DFT results

- bilayer of α-In2Se3-type Al2Te3 (fourfold side down) on α-In2Se3-type Al2Te3 (fourfold side up) in AcBbA AbBcA stacking, stacking listed bottom to top, anions in uppercase: r2SCAN+rVV10 (remark: not checked against measurements) interlayer sliding energy measured from the AcBbA BcCaB registry 79.98 meV per unit cell, interlayer separation measured between the facing planes of atoms 4.382 Å
- a bilayer of α-In2Se3-type In2S3 (fourfold side down) on α-In2Se3-type In2S3 (fourfold side up) in AcBbA AbBcA stacking, at -4% biaxial strain, sites lettered from the bottom, anions in capitals: rev-vdW-DF2 (remark: not checked against measurements; a layer's own planes slip at some shifts, so it may keep its form only by symmetry) interlayer sliding energy measured from the AcBbA BcCaB registry 72.06 meV per unit cell, interlayer separation measured between the facing planes of atoms 3.665 Å